Computed values

ScTlGeCl₆ (space group P312) / DFT (PBEsol) / θD from elastic constants 146.1 K
KNaBeGeCl₆ (space group R3) / DFT (PBEsol) / θD from elastic constants 158.7 K